Relaxed structures from a DFT study of an Al vacancy near the interface of pseudomorphic Al0.25Ga0.75N on GaN(0001)

They can include metastable forms and reference structures, such as a clean host or a free molecule. Learned potentials proposed many of the starting structures, and made any amorphous part.

A periodic cell (Al19Ga140N160, charge +4, net moment 1 μB), relaxed in HSE06:
319
Lattice="12.7344 0 0 0 11.0283 0 0 0 25.7721" pbc="T T T"
N 3.17 1.836 0.637
N 6.342 1.834 0.695
N 9.532 1.836 0.674
N 12.722 1.836 0.712
N 1.578 4.591 0.723
N 4.762 4.591 0.718
N 7.941 4.591 0.716
N 11.129 4.591 0.72
N 12.722 7.348 0.677
N 3.171 7.352 0.72
N 6.352 7.351 0.673
N 9.536 7.351 0.718
N 1.579 10.109 0.71
N 4.758 10.116 0.695
N 7.946 10.107 0.718
N 11.125 10.105 0.721
Ga 1.584 0.921 1.354
Ga 4.752 0.922 1.354
Ga 7.946 0.92 1.355
Ga 11.121 0.918 1.359
Ga 3.17 3.663 1.358
Ga 6.356 3.67 1.37
Ga 9.536 3.668 1.362
Ga 12.716 3.672 1.375
Ga 1.573 6.437 1.367
Ga 4.768 6.437 1.366
Ga 7.941 6.434 1.361
Ga 11.133 6.434 1.362
Ga 3.171 9.192 1.366
Ga 6.351 9.186 1.355
Ga 9.536 9.186 1.375
Ga 12.719 9.182 1.36
N 1.587 0.921 3.295
N 4.762 0.92 3.294
N 7.948 0.921 3.297
N 11.132 0.92 3.3
N 3.175 3.67 3.297
N 6.357 3.673 3.305
N 9.541 3.674 3.303
N 12.726 3.675 3.309
N 1.582 6.433 3.305
N 4.768 6.432 3.304
N 7.947 6.433 3.302
N 11.136 6.434 3.303
N 3.176 9.191 3.303
N 6.355 9.189 3.297
N 9.54 9.19 3.311
N 12.727 9.188 3.301
Ga 6.357 1.835 3.947
Ga 9.541 1.837 3.948
Ga 12.727 1.835 3.946
Ga 1.585 4.594 3.947
Ga 4.766 4.593 3.947
Ga 7.951 4.595 3.947
Ga 11.133 4.595 3.947
Ga 3.176 7.353 3.947
Ga 6.359 7.353 3.949
Ga 9.542 7.351 3.947
Ga 1.584 10.11 3.945
Ga 4.767 10.111 3.946
Ga 7.948 10.11 3.945
Ga 11.135 10.109 3.946
Ga 3.175 1.837 3.952
Ga 12.726 7.352 3.951
N -0.001 1.838 5.895
N 3.182 1.838 5.9
N 6.362 1.838 5.897
N 9.547 1.838 5.897
N 1.591 4.595 5.896
N 4.772 4.595 5.897
N 7.955 4.595 5.896
N 11.14 4.596 5.895
N 3.181 7.355 5.896
N 6.364 7.355 5.897
N 9.548 7.353 5.896
N 12.732 7.353 5.898
N 1.59 10.111 5.896
N 4.772 10.112 5.896
N 7.954 10.111 5.896
N 11.14 10.11 5.895
Ga 1.589 0.92 6.532
Ga 4.773 0.92 6.534
Ga 7.956 0.92 6.531
Ga 11.141 0.919 6.528
Ga 3.181 3.677 6.533
Ga 6.365 3.676 6.531
Ga 9.549 3.677 6.528
Ga 12.732 3.676 6.529
Ga 1.589 6.434 6.529
Ga 4.772 6.435 6.527
Ga 7.957 6.434 6.528
Ga 11.14 6.434 6.53
Ga 3.181 9.193 6.531
Ga 6.364 9.193 6.531
Ga 9.549 9.191 6.528
Ga 12.732 9.192 6.529
N 1.596 0.922 8.492
N 4.778 0.921 8.497
N 7.962 0.923 8.492
N 11.147 0.921 8.486
N 0.003 3.678 8.488
N 3.185 3.676 8.493
N 6.37 3.676 8.494
N 9.555 3.678 8.485
N 1.594 6.435 8.487
N 4.777 6.436 8.485
N 7.963 6.436 8.485
N 11.146 6.435 8.486
N 0.003 9.193 8.486
N 3.187 9.194 8.494
N 6.368 9.194 8.491
N 9.555 9.193 8.488
Ga 0.002 1.84 9.11
Ga 3.187 1.84 9.115
Ga 6.372 1.838 9.115
Ga 9.558 1.841 9.107
Ga 1.593 4.599 9.11
Ga 4.777 4.6 9.107
Ga 7.967 4.599 9.107
Ga 11.146 4.598 9.111
Ga 0.002 7.356 9.108
Ga 3.186 7.352 9.108
Ga 6.372 7.353 9.104
Ga 9.556 7.353 9.109
Ga 1.591 10.112 9.111
Ga 4.779 10.112 9.117
Ga 7.964 10.111 9.107
Ga 11.148 10.113 9.112
N 0.009 1.839 11.078
N 3.194 1.841 11.095
N 6.376 1.837 11.097
N 9.566 1.842 11.073
N 1.598 4.6 11.079
N 4.782 4.604 11.076
N 7.975 4.601 11.074
N 11.151 4.599 11.078
N 0.006 7.359 11.073
N 3.19 7.353 11.077
N 6.378 7.354 11.069
N 9.562 7.353 11.076
N 1.595 10.114 11.08
N 4.785 10.116 11.1
N 7.969 10.113 11.076
N 11.155 10.117 11.081
Ga 1.593 0.92 11.691
Ga 4.783 0.924 11.697
Ga 7.985 0.919 11.684
Ga 11.155 0.924 11.7
Ga 0.006 3.676 11.687
Ga 3.19 3.689 11.685
Ga 6.381 3.691 11.668
Ga 9.564 3.678 11.695
Ga 1.593 6.439 11.691
Ga 4.786 6.443 11.688
Ga 7.971 6.439 11.69
Ga 11.154 6.436 11.695
Ga 0.006 9.191 11.699
Ga 3.18 9.189 11.678
Ga 6.386 9.186 11.682
Ga 9.565 9.191 11.682
N 6.388 3.696 13.638
N 9.568 9.195 13.646
N 1.628 0.937 13.676
N 8.024 0.936 13.669
N 11.139 0.941 13.684
N 9.568 3.644 13.673
N 0.011 3.67 13.656
N 3.193 3.663 13.669
N 1.568 6.458 13.669
N 4.817 6.463 13.667
N 7.947 6.456 13.668
N 11.186 6.452 13.672
N 0.015 9.164 13.682
N 3.18 9.188 13.654
N 6.391 9.153 13.668
N 4.763 0.942 13.752
Al 3.158 1.871 14.204
Ga 6.437 1.873 14.199
Ga 4.795 4.612 14.242
Al 6.387 7.348 14.246
Ga 4.787 10.057 14.206
Ga 0.018 1.841 14.285
Al 9.585 1.846 14.255
Ga 1.587 4.609 14.253
Ga 7.987 4.608 14.257
Ga 11.159 4.599 14.267
Ga 3.188 7.345 14.26
Al 0.007 7.358 14.253
Ga 9.569 7.358 14.261
Ga 1.597 10.117 14.275
Ga 7.985 10.107 14.256
Ga 11.154 10.113 14.268
N 9.585 1.84 16.17
N 3.191 1.869 16.163
N 6.41 1.887 16.24
N 1.565 4.586 16.228
N 4.833 4.59 16.22
N 7.951 4.581 16.235
N 11.194 4.575 16.244
N 0.009 7.362 16.163
N 3.193 7.388 16.24
N 6.383 7.358 16.159
N 9.567 7.393 16.234
N 8.004 10.096 16.238
N 11.125 10.098 16.244
Ga 4.803 0.927 16.328
N 0.057 1.86 16.292
N 1.64 10.114 16.278
N 4.757 10.081 16.25
Ga 8.011 0.916 16.798
Ga 11.17 0.919 16.83
Al 0.016 3.677 16.83
Ga 3.201 3.708 16.759
Al 6.389 3.701 16.794
Ga 9.573 3.674 16.82
Ga 1.583 6.443 16.81
Ga 4.799 6.449 16.808
Ga 7.978 6.442 16.805
Ga 11.158 6.437 16.819
Ga 0 9.185 16.818
Al 3.182 9.18 16.811
Ga 6.4 9.179 16.8
Al 9.569 9.189 16.822
Ga 1.661 0.93 16.855
N 0.006 3.663 18.741
N 6.38 3.699 18.709
N 3.188 3.957 18.695
N 3.164 9.159 18.724
N 9.553 9.198 18.727
N 8.031 0.928 18.779
N 11.166 0.932 18.805
N 9.559 3.63 18.795
N 11.17 6.446 18.789
N 1.534 6.465 18.788
N 4.829 6.478 18.791
N 7.95 6.46 18.778
N 6.388 9.155 18.782
N 12.722 9.153 18.792
N 1.759 0.956 18.973
Al 9.621 1.839 19.398
Ga 1.523 4.626 19.409
Ga 4.835 4.636 19.409
Ga 8.014 4.641 19.4
Ga 11.144 4.599 19.406
Ga 3.161 7.284 19.399
Al 6.411 7.323 19.392
Al 12.704 7.346 19.397
Ga 9.567 7.369 19.402
Ga 7.99 10.099 19.418
Ga 11.131 10.103 19.414
Ga 12.715 1.882 19.472
Ga 6.717 2.046 19.494
Ga 4.76 9.722 19.505
Ga 1.568 9.973 19.459
N 2.965 1.223 19.6
N 3.006 1.407 20.847
N 9.516 1.834 21.28
N 6.336 1.876 21.325
N 7.907 4.566 21.348
N 12.701 7.337 21.284
N 6.369 7.351 21.277
N 12.67 1.879 21.394
N 1.527 4.571 21.357
N 4.802 4.577 21.352
N 11.157 4.568 21.359
N 3.17 7.372 21.354
N 9.536 7.383 21.356
N 1.58 10.025 21.376
N 4.732 10.046 21.352
N 7.978 10.088 21.36
N 11.086 10.086 21.364
Ga 4.789 0.87 21.901
Ga 1.427 0.835 21.987
Ga 7.979 0.895 22.006
Ga 11.075 0.907 22.005
Al 6.359 3.694 22.005
Ga 9.537 3.662 21.986
Al 12.691 3.675 22.012
Ga 7.954 6.429 21.989
Ga 11.12 6.423 21.989
Ga 1.536 6.476 21.995
Ga 4.796 6.484 21.993
Ga 12.668 9.142 22.005
Al 3.141 9.155 22.014
Ga 6.401 9.155 22.011
Al 9.539 9.174 21.987
Ga 3.161 3.986 22.073
N 4.697 0.946 23.824
N 1.607 0.935 23.887
N 7.965 0.936 23.924
N 11.081 0.933 23.935
N 3.165 3.638 23.91
N 9.531 3.631 23.923
N 6.349 3.672 23.863
N 12.713 3.675 23.878
N 1.541 6.449 23.927
N 4.795 6.448 23.923
N 7.906 6.448 23.924
N 11.158 6.448 23.928
N 6.348 9.149 23.929
N 12.711 9.144 23.934
N 3.165 9.18 23.87
N 9.529 9.186 23.865
Al 3.157 1.828 24.53
Ga 6.341 1.841 24.538
Ga 4.748 10.103 24.538
Al 9.529 1.839 24.568
Ga 12.703 1.844 24.557
Ga 1.538 4.599 24.579
Ga 4.79 4.598 24.575
Ga 7.947 4.591 24.558
Ga 11.12 4.593 24.561
Ga 3.167 7.348 24.567
Al 6.357 7.348 24.568
Al 12.709 7.347 24.57
Ga 9.535 7.355 24.557
Ga 1.573 10.093 24.556
Ga 7.953 10.1 24.563
Ga 11.112 10.1 24.564

A periodic cell (Al19Ga140N160, charge +3), relaxed in HSE06:
319
Lattice="12.7344 0 0 0 11.0283 0 0 0 25.7721" pbc="T T T"
N 3.169 1.837 0.633
N 6.342 1.835 0.69
N 9.531 1.837 0.672
N 12.721 1.836 0.709
N 1.578 4.591 0.715
N 4.761 4.591 0.71
N 7.94 4.591 0.713
N 11.129 4.591 0.717
N 12.722 7.348 0.675
N 3.171 7.352 0.716
N 6.351 7.351 0.671
N 9.536 7.352 0.717
N 1.579 10.109 0.708
N 4.758 10.116 0.692
N 7.946 10.107 0.716
N 11.125 10.106 0.72
Ga 1.584 0.922 1.346
Ga 4.751 0.923 1.346
Ga 7.944 0.921 1.349
Ga 3.17 3.664 1.348
Ga 6.351 9.186 1.348
Ga 11.121 0.92 1.353
Ga 6.354 3.67 1.361
Ga 9.535 3.669 1.356
Ga 12.717 3.673 1.366
Ga 1.573 6.437 1.358
Ga 4.768 6.436 1.357
Ga 7.94 6.435 1.355
Ga 11.132 6.434 1.356
Ga 3.171 9.192 1.359
Ga 9.536 9.187 1.37
Ga 12.719 9.182 1.354
N 1.587 0.921 3.29
N 4.762 0.921 3.289
N 7.947 0.921 3.294
N 11.132 0.921 3.297
N 3.175 3.671 3.291
N 6.357 3.673 3.3
N 9.541 3.674 3.299
N 12.726 3.675 3.304
N 1.582 6.433 3.3
N 4.768 6.433 3.299
N 7.947 6.434 3.299
N 11.135 6.434 3.3
N 3.176 9.192 3.299
N 6.355 9.19 3.293
N 9.54 9.191 3.309
N 12.727 9.189 3.298
Ga 3.175 1.837 3.946
Ga 6.356 1.836 3.942
Ga 9.541 1.838 3.944
Ga 12.727 1.836 3.941
Ga 1.585 4.594 3.942
Ga 4.766 4.594 3.941
Ga 7.95 4.595 3.942
Ga 11.133 4.596 3.942
Ga 3.175 7.353 3.942
Ga 6.359 7.354 3.944
Ga 9.542 7.351 3.944
Ga 12.726 7.353 3.946
Ga 1.584 10.111 3.94
Ga 4.767 10.111 3.941
Ga 7.947 10.111 3.942
Ga 11.135 10.11 3.942
N 3.181 1.839 5.895
N 6.362 1.838 5.893
N 9.547 1.839 5.894
N 12.733 1.838 5.891
N 1.591 4.596 5.891
N 4.772 4.596 5.892
N 7.955 4.596 5.893
N 11.14 4.596 5.892
N 3.181 7.355 5.892
N 6.364 7.356 5.894
N 9.548 7.353 5.893
N 12.732 7.354 5.894
N 1.59 10.112 5.891
N 4.772 10.113 5.892
N 7.954 10.112 5.893
N 11.14 10.111 5.892
Ga 1.589 0.92 6.53
Ga 4.773 0.92 6.532
Ga 7.956 0.921 6.53
Ga 11.141 0.92 6.527
Ga 3.181 3.677 6.53
Ga 6.364 3.677 6.529
Ga 9.549 3.678 6.527
Ga 12.732 3.677 6.527
Ga 1.589 6.435 6.527
Ga 4.772 6.435 6.525
Ga 7.957 6.435 6.527
Ga 11.14 6.434 6.528
Ga 3.181 9.193 6.529
Ga 6.364 9.194 6.53
Ga 9.549 9.192 6.527
Ga 12.732 9.193 6.527
N 1.596 0.922 8.488
N 4.779 0.922 8.492
N 7.962 0.923 8.489
N 11.147 0.922 8.483
N 0.003 3.678 8.484
N 3.185 3.678 8.488
N 6.37 3.677 8.49
N 9.555 3.679 8.483
N 1.594 6.436 8.483
N 4.777 6.437 8.482
N 7.962 6.436 8.482
N 11.146 6.436 8.484
N 0.003 9.194 8.484
N 3.187 9.195 8.49
N 6.368 9.195 8.489
N 9.555 9.194 8.487
Ga 0.003 1.841 9.112
Ga 3.187 1.841 9.116
Ga 6.371 1.839 9.117
Ga 9.558 1.842 9.11
Ga 1.593 4.599 9.111
Ga 4.777 4.6 9.109
Ga 7.967 4.599 9.109
Ga 11.146 4.599 9.113
Ga 0.003 7.356 9.111
Ga 3.186 7.353 9.111
Ga 6.371 7.354 9.107
Ga 9.556 7.354 9.111
Ga 1.592 10.113 9.113
Ga 4.779 10.113 9.119
Ga 7.964 10.112 9.11
Ga 11.148 10.114 9.114
N 0.01 1.84 11.076
N 3.194 1.842 11.088
N 6.376 1.838 11.094
N 9.566 1.843 11.073
N 1.598 4.601 11.074
N 4.782 4.604 11.072
N 7.975 4.602 11.073
N 11.152 4.599 11.077
N 0.007 7.359 11.072
N 3.19 7.354 11.075
N 6.377 7.355 11.068
N 9.562 7.354 11.075
N 1.596 10.115 11.079
N 4.784 10.117 11.097
N 7.969 10.114 11.076
N 11.156 10.117 11.081
Ga 1.596 0.922 11.698
Ga 4.781 0.927 11.705
Ga 7.983 0.922 11.69
Ga 11.156 0.926 11.707
Ga 0.008 3.678 11.695
Ga 3.19 3.69 11.691
Ga 6.379 3.692 11.676
Ga 9.564 3.679 11.7
Ga 1.594 6.438 11.699
Ga 4.785 6.442 11.696
Ga 7.97 6.439 11.696
Ga 11.155 6.437 11.701
Ga 0.008 9.192 11.706
Ga 3.181 9.189 11.686
Ga 6.384 9.187 11.689
Ga 9.565 9.193 11.687
N 6.386 3.697 13.638
N 9.568 9.196 13.647
N 1.631 0.939 13.675
N 4.761 0.945 13.74
N 8.023 0.939 13.671
N 11.14 0.943 13.686
N 9.568 3.646 13.674
N 0.013 3.671 13.656
N 3.194 3.663 13.66
N 1.569 6.457 13.668
N 4.817 6.461 13.666
N 7.946 6.458 13.669
N 11.187 6.453 13.672
N 0.016 9.165 13.683
N 3.181 9.189 13.656
N 6.389 9.155 13.669
Al 3.16 1.878 14.223
Ga 6.431 1.873 14.21
Ga 4.786 10.065 14.218
Ga 0.022 1.843 14.296
Al 9.585 1.848 14.262
Ga 1.595 4.606 14.276
Ga 4.788 4.608 14.266
Ga 7.984 4.608 14.265
Ga 11.163 4.599 14.275
Ga 3.188 7.344 14.272
Al 6.383 7.347 14.254
Al 0.011 7.357 14.261
Ga 9.57 7.359 14.268
Ga 1.599 10.12 14.286
Ga 7.984 10.109 14.264
Ga 11.156 10.114 14.276
N 9.586 1.842 16.174
N 3.191 1.877 16.16
N 6.408 1.887 16.243
N 1.566 4.585 16.229
N 4.834 4.59 16.221
N 7.953 4.583 16.236
N 11.195 4.575 16.246
N 0.01 7.363 16.165
N 3.194 7.388 16.242
N 6.382 7.361 16.162
N 9.568 7.395 16.236
N 8.004 10.098 16.241
N 11.125 10.101 16.247
N 0.061 1.86 16.296
N 1.64 10.117 16.281
N 4.757 10.087 16.255
Ga 4.791 0.939 16.36
Ga 8.009 0.92 16.806
Ga 11.174 0.923 16.839
Al 0.025 3.682 16.841
Al 6.383 3.707 16.805
Ga 9.575 3.678 16.829
Ga 1.585 6.434 16.83
Ga 4.796 6.44 16.828
Ga 7.975 6.445 16.811
Ga 11.162 6.438 16.825
Ga 0.003 9.185 16.826
Al 3.181 9.177 16.819
Ga 6.398 9.18 16.808
Al 9.57 9.192 16.828
Ga 1.676 0.939 16.871
Ga 3.202 3.72 16.887
N 0.012 3.671 18.745
N 6.384 3.714 18.713
N 3.161 9.155 18.726
N 9.552 9.204 18.731
N 8.029 0.936 18.785
N 11.169 0.938 18.811
N 9.562 3.638 18.8
N 3.192 3.808 18.757
N 11.167 6.45 18.792
N 1.522 6.474 18.795
N 4.84 6.489 18.798
N 7.952 6.468 18.781
N 6.388 9.163 18.787
N 12.715 9.154 18.797
N 1.762 0.934 18.987
Al 9.622 1.847 19.399
Ga 1.615 4.586 19.369
Ga 4.748 4.597 19.373
Ga 8.003 4.644 19.398
Ga 11.161 4.6 19.405
Ga 3.162 7.267 19.391
Al 6.405 7.322 19.395
Al 12.709 7.342 19.398
Ga 9.567 7.371 19.403
Ga 7.987 10.105 19.419
Ga 11.132 10.109 19.416
Ga 0.002 1.892 19.467
Ga 6.704 2.059 19.488
Ga 4.752 9.725 19.503
Ga 1.567 9.97 19.459
N 2.978 1.169 19.619
N 3.014 1.371 20.862
N 9.515 1.836 21.283
N 6.332 1.875 21.324
N 12.696 7.338 21.289
N 6.374 7.352 21.283
N 12.671 1.881 21.396
N 1.524 4.577 21.355
N 4.805 4.584 21.352
N 7.908 4.568 21.351
N 11.156 4.57 21.363
N 3.169 7.37 21.354
N 9.536 7.386 21.36
N 1.575 10.018 21.383
N 4.734 10.035 21.357
N 7.978 10.09 21.363
N 11.085 10.089 21.369
Ga 4.777 0.867 21.888
Ga 1.427 0.834 21.982
Ga 7.972 0.9 21.999
Ga 11.077 0.911 21.999
Al 6.351 3.7 21.992
Ga 9.537 3.666 21.98
Al 12.7 3.682 22
Ga 3.161 3.981 22.043
Ga 7.953 6.43 21.985
Ga 11.121 6.423 21.985
Ga 1.536 6.466 21.98
Ga 4.795 6.475 21.979
Al 3.14 9.149 22.009
Ga 12.668 9.14 22.003
Ga 6.399 9.154 22.007
Al 9.538 9.177 21.985
N 4.697 0.945 23.82
N 1.606 0.934 23.887
N 7.965 0.937 23.923
N 11.08 0.933 23.935
N 3.165 3.636 23.897
N 9.531 3.632 23.923
N 6.35 3.671 23.858
N 12.713 3.676 23.875
N 4.795 6.45 23.92
N 7.907 6.448 23.925
N 11.157 6.449 23.929
N 1.539 6.45 23.924
N 6.349 9.15 23.93
N 12.709 9.144 23.937
N 3.164 9.181 23.87
N 9.528 9.187 23.866
Al 3.157 1.83 24.52
Ga 6.338 1.841 24.527
Ga 12.703 1.845 24.548
Ga 7.945 4.591 24.55
Ga 1.573 10.093 24.55
Ga 4.748 10.105 24.53
Al 9.528 1.84 24.562
Ga 1.542 4.598 24.563
Ga 4.785 4.597 24.559
Ga 11.121 4.593 24.553
Ga 3.167 7.346 24.556
Al 6.355 7.347 24.561
Al 12.71 7.346 24.564
Ga 9.534 7.355 24.552
Ga 7.951 10.102 24.557
Ga 11.112 10.101 24.559

A periodic cell (Al19Ga140N160, charge +3), relaxed in HSE06:
319
Lattice="12.7344 0 0 0 11.0283 0 0 0 25.7721" pbc="T T T"
N 3.172 1.844 0.642
N 6.344 1.842 0.688
N 9.535 1.845 0.671
N 12.725 1.845 0.703
N 1.581 4.599 0.703
N 4.758 4.598 0.698
N 7.94 4.6 0.714
N 11.129 4.602 0.717
N 3.172 7.364 0.713
N 6.352 7.359 0.668
N 9.536 7.361 0.715
N 12.723 7.361 0.671
N 1.582 10.122 0.699
N 4.761 10.126 0.688
N 7.947 10.114 0.715
N 11.128 10.115 0.715
Ga 1.586 0.931 1.343
Ga 4.754 0.931 1.344
Ga 7.946 0.93 1.344
Ga 11.126 0.929 1.347
Ga 3.169 3.674 1.343
Ga 1.575 6.442 1.346
Ga 4.767 6.44 1.347
Ga 6.35 9.193 1.343
Ga 12.725 9.194 1.346
Ga 6.349 3.679 1.351
Ga 9.536 3.678 1.353
Ga 12.722 3.683 1.356
Ga 7.94 6.443 1.351
Ga 11.135 6.445 1.351
Ga 3.172 9.203 1.351
Ga 9.539 9.196 1.365
N 1.587 0.926 3.291
N 4.763 0.925 3.291
N 7.949 0.926 3.293
N 11.133 0.926 3.295
N 3.175 3.676 3.291
N 6.356 3.678 3.297
N 9.541 3.679 3.299
N 12.727 3.68 3.3
N 1.582 6.438 3.295
N 4.768 6.436 3.294
N 7.947 6.439 3.298
N 11.136 6.44 3.299
N 3.177 9.197 3.296
N 6.355 9.194 3.292
N 9.541 9.195 3.307
N 12.729 9.194 3.295
Ga 3.175 1.842 3.942
Ga 6.357 1.841 3.938
Ga 9.542 1.842 3.94
Ga 12.727 1.842 3.937
Ga 1.585 4.599 3.937
Ga 4.766 4.598 3.937
Ga 7.949 4.599 3.937
Ga 11.134 4.6 3.937
Ga 3.176 7.356 3.934
Ga 6.358 7.357 3.94
Ga 9.543 7.355 3.94
Ga 12.728 7.357 3.94
Ga 1.585 10.115 3.937
Ga 4.767 10.115 3.938
Ga 7.948 10.114 3.937
Ga 11.137 10.114 3.937
N 3.181 1.839 5.896
N 6.362 1.839 5.894
N 9.547 1.839 5.894
N 12.733 1.839 5.892
N 1.59 4.597 5.892
N 4.771 4.596 5.893
N 7.954 4.596 5.893
N 11.139 4.597 5.892
N 3.18 7.355 5.89
N 6.363 7.355 5.894
N 9.547 7.353 5.894
N 12.732 7.354 5.894
N 1.59 10.112 5.893
N 4.772 10.112 5.894
N 7.954 10.111 5.894
N 11.14 10.111 5.892
Ga 1.589 0.92 6.527
Ga 4.773 0.92 6.53
Ga 7.955 0.921 6.527
Ga 11.141 0.92 6.524
Ga 3.18 3.677 6.527
Ga 6.364 3.677 6.527
Ga 9.548 3.678 6.524
Ga 12.731 3.678 6.524
Ga 1.589 6.435 6.525
Ga 4.771 6.435 6.523
Ga 7.956 6.434 6.525
Ga 11.14 6.434 6.526
Ga 3.181 9.191 6.527
Ga 6.363 9.192 6.527
Ga 9.549 9.192 6.524
Ga 12.732 9.192 6.525
N 1.595 0.918 8.491
N 4.778 0.917 8.496
N 7.96 0.919 8.491
N 11.146 0.917 8.485
N 0.001 3.675 8.487
N 3.184 3.673 8.491
N 6.369 3.673 8.492
N 9.554 3.676 8.486
N 1.593 6.432 8.486
N 4.775 6.431 8.485
N 7.961 6.432 8.486
N 11.145 6.432 8.487
N 0.002 9.189 8.485
N 3.186 9.188 8.493
N 6.367 9.189 8.491
N 9.554 9.189 8.488
Ga 0.001 1.838 9.111
Ga 3.185 1.836 9.114
Ga 6.37 1.835 9.116
Ga 9.557 1.838 9.107
Ga 1.591 4.595 9.112
Ga 4.776 4.595 9.109
Ga 7.964 4.595 9.11
Ga 11.145 4.595 9.114
Ga 3.184 7.347 9.114
Ga 6.369 7.347 9.108
Ga 9.554 7.349 9.111
Ga 0.002 7.351 9.112
Ga 1.591 10.107 9.111
Ga 4.778 10.107 9.117
Ga 7.963 10.107 9.108
Ga 11.148 10.109 9.113
N 0.007 1.835 11.079
N 3.193 1.833 11.093
N 6.374 1.831 11.098
N 9.564 1.835 11.074
N 1.596 4.593 11.081
N 4.778 4.594 11.079
N 7.969 4.592 11.08
N 11.149 4.593 11.084
N 3.188 7.342 11.086
N 6.372 7.342 11.075
N 9.559 7.345 11.079
N 0.008 7.35 11.079
N 1.594 10.106 11.08
N 4.783 10.105 11.1
N 7.967 10.104 11.078
N 11.156 10.108 11.082
Ga 1.591 0.912 11.693
Ga 4.782 0.914 11.7
Ga 7.982 0.912 11.688
Ga 11.153 0.917 11.705
Ga 0.006 3.672 11.699
Ga 3.186 3.68 11.692
Ga 6.373 3.684 11.683
Ga 9.561 3.671 11.701
Ga 1.591 6.427 11.709
Ga 4.782 6.428 11.705
Ga 7.968 6.43 11.699
Ga 11.153 6.431 11.704
Ga 0.007 9.184 11.709
Ga 3.178 9.18 11.686
Ga 6.384 9.174 11.689
Ga 9.565 9.184 11.688
N 1.624 0.928 13.671
N 4.763 0.925 13.739
N 8.021 0.924 13.671
N 11.136 0.932 13.685
N 3.187 3.644 13.671
N 9.562 3.636 13.677
N 0.012 3.668 13.668
N 6.373 3.686 13.656
N 1.567 6.437 13.69
N 4.809 6.435 13.689
N 7.943 6.444 13.676
N 11.186 6.449 13.679
N 6.39 9.132 13.673
N 0.019 9.154 13.69
N 3.177 9.175 13.66
N 9.569 9.185 13.65
Al 3.159 1.851 14.205
Ga 6.431 1.857 14.209
Ga 4.788 10.043 14.211
Ga 0.015 1.835 14.292
Al 9.582 1.836 14.262
Ga 1.597 4.587 14.293
Ga 4.771 4.582 14.288
Ga 7.978 4.595 14.271
Ga 11.154 4.595 14.276
Ga 3.185 7.334 14.281
Al 6.379 7.326 14.263
Ga 9.566 7.349 14.273
Al 0.01 7.35 14.273
Ga 1.598 10.115 14.292
Ga 7.984 10.094 14.265
Ga 11.157 10.104 14.28
N 3.197 1.831 16.139
N 9.581 1.832 16.173
N 6.407 1.865 16.242
N 7.932 4.565 16.244
N 11.181 4.58 16.245
N 6.365 7.325 16.174
N 0.02 7.357 16.183
N 9.56 7.384 16.242
N 4.766 10.059 16.246
N 8.003 10.078 16.242
Ga 4.804 0.902 16.346
N 0.047 1.866 16.282
N 4.783 4.538 16.287
N 1.589 4.55 16.284
N 3.191 7.379 16.256
N 1.648 10.127 16.289
N 11.133 10.089 16.251
Ga 8.012 0.9 16.81
Ga 11.171 0.915 16.839
Al 6.375 3.675 16.819
Ga 9.565 3.667 16.832
Al 12.731 3.679 16.846
Ga 1.59 6.422 16.84
Ga 4.777 6.411 16.841
Ga 7.971 6.427 16.822
Ga 11.16 6.441 16.838
Ga 0.02 9.191 16.848
Al 3.185 9.177 16.824
Ga 6.402 9.15 16.811
Al 9.576 9.182 16.832
Ga 1.656 0.957 16.884
Ga 3.177 3.603 16.882
N 6.356 3.665 18.72
N 12.687 3.702 18.736
N 3.187 9.178 18.726
N 9.572 9.201 18.731
N 8.036 0.912 18.783
N 11.175 0.941 18.804
N 9.544 3.635 18.8
N 1.557 6.411 18.805
N 4.779 6.368 18.814
N 7.942 6.448 18.787
N 11.184 6.481 18.8
N 6.394 9.109 18.784
N 0.066 9.209 18.814
N 1.815 1.168 18.943
N 3.07 3.364 18.942
Al 9.628 1.841 19.407
Ga 0.006 1.918 19.448
Ga 4.751 4.492 19.446
Ga 1.51 4.56 19.449
Ga 7.989 4.628 19.413
Ga 11.126 4.628 19.417
Ga 3.153 7.284 19.423
Al 6.377 7.267 19.406
Al 0.012 7.375 19.411
Ga 9.565 7.375 19.412
Ga 7.998 10.079 19.424
Ga 11.164 10.112 19.418
Ga 1.661 10.162 19.448
N 3.04 1.921 19.465
Ga 6.713 2.017 19.509
Ga 4.784 9.716 19.513
N 3.081 1.898 20.996
N 9.524 1.844 21.285
N 6.349 1.882 21.337
N 6.345 7.356 21.283
N 12.721 7.375 21.292
N 4.729 10.098 21.34
N 12.688 1.908 21.378
N 1.509 4.605 21.378
N 4.779 4.57 21.366
N 7.899 4.579 21.354
N 11.142 4.596 21.365
N 3.169 7.403 21.36
N 9.533 7.399 21.36
N 1.62 10.117 21.369
N 7.98 10.092 21.361
N 11.099 10.103 21.364
Ga 1.538 0.95 21.933
Ga 4.71 0.955 21.859
Ga 3.127 3.707 21.933
Ga 7.976 0.905 22.006
Ga 11.107 0.929 21.994
Al 6.344 3.706 22
Ga 9.532 3.677 21.988
Al 12.688 3.703 22.004
Ga 4.764 6.446 21.986
Ga 7.944 6.446 21.987
Ga 1.553 6.463 21.995
Ga 11.134 6.455 21.986
Al 3.146 9.192 22.002
Ga 6.387 9.172 22.005
Al 9.55 9.191 21.986
Ga 12.714 9.194 21.985
N 4.697 0.962 23.816
N 7.97 0.946 23.927
N 11.087 0.948 23.929
N 1.617 0.962 23.872
N 3.159 3.631 23.872
N 9.529 3.645 23.926
N 6.349 3.683 23.861
N 12.708 3.692 23.874
N 1.544 6.465 23.93
N 4.792 6.457 23.92
N 7.906 6.461 23.924
N 11.162 6.467 23.928
N 3.169 9.199 23.862
N 6.348 9.161 23.925
N 9.535 9.2 23.865
N 12.723 9.165 23.924
Al 3.161 1.85 24.526
Ga 6.335 1.849 24.521
Ga 12.716 1.858 24.536
Ga 1.566 4.601 24.537
Ga 4.754 4.595 24.532
Ga 9.536 7.367 24.549
Ga 1.58 10.126 24.533
Ga 4.75 10.129 24.52
Ga 11.123 10.115 24.549
Al 9.534 1.851 24.559
Ga 7.939 4.601 24.551
Ga 11.124 4.609 24.553
Ga 3.169 7.364 24.551
Al 6.349 7.355 24.556
Al 12.719 7.365 24.557
Ga 7.953 10.11 24.555
